Computed values

## MgZnO₂ in space group Pmc2₁ with 3.12% Si substitution on the Zn sublattice, 6.6×10²⁰ cm⁻³, ordered alloy, periodic array of neutral dopants, at the undoped r2SCAN lattice, site symmetry m
DFT-r2SCAN results
remark: not checked against measurements
mean nearest-neighbor distance of Si: 1.665 Å
shortest nearest-neighbor distance of Si: 1.663 Å
longest nearest-neighbor distance of Si: 1.669 Å
displacement of Si from the lattice site: 0.03 Å
mean nearest-neighbor distance of the replaced atom in the undoped host: 1.982 Å